Computed values

PBE0-D3(BJ) predicts that the gas-phase reaction BH2(NiPr2) → BH3 + iPrN=CMe2 (remark: not checked against measurements; the saddle lies below the separated products) has a ΔH^‡(298 K), single step of 181.3 kJ/mol and a STS − S_reactants at 298 K and 1 bar, single step of 4 J/(mol K).
ωB97M-V//PBE0-D3(BJ) gives the gas-phase reaction Be(OiPr)2 → Be(OH)(OiPr) + propene (remark: not checked against measurements) a ΔH^‡(298 K), single step of 262.9 kJ/mol, a Gibbs activation energy of the one-step reaction at 298 K and 1 bar of 262 kJ/mol, a Gibbs activation energy of the one-step reaction at 500 K and 1 bar of 261 kJ/mol and a Gibbs activation energy of the one-step reaction at 700 K and 1 bar of 259 kJ/mol.